Ru(EtCp)2 adsorbed on Si0.5Ge0.5(100)-(2×1), with one Cl on each dimer atom, coverage 0.82 per nm², intact by r2SCAN+rVV10 (remark: not checked against measurements; the gap nearly closes, so it's sensitive to the cell and method; one random arrangement of the alloy) -> binding energy to the surface (negative if bound) -0.70 eV
the gas-phase dissociative electron attachment e⁻ + Hf(tBu)(OMe)3 → Hf(OMe)3⁻ + tBu by B2GP-PLYP-D3(BJ)//ωB97X-D3(BJ) (remark: not checked against measurements) -> 0 K thermochemical limit for the reaction 2.59 eV